DFT results

r²SCAN+rVV10 gives the reaction PhSH → SPh* + H* (by S-H scission; PhSH = benzenethiol) on a-Al2O3 slab with 7.2 surface OH per nm² (A = 1.11 nm² per cell) (remark: one patch of a glass that a learned potential made; the slab has a lower form) a Bader partial charge on the reacting Al atom in the transition-state structure of 2.58 e, a Bader partial charge on the reacting O atom in the transition-state structure of -1.58 e, a Bader partial charge on the reacting S atom in the transition-state structure of -0.47 e and a Bader partial charge on the reacting H atom in the transition-state structure of 0.44 e.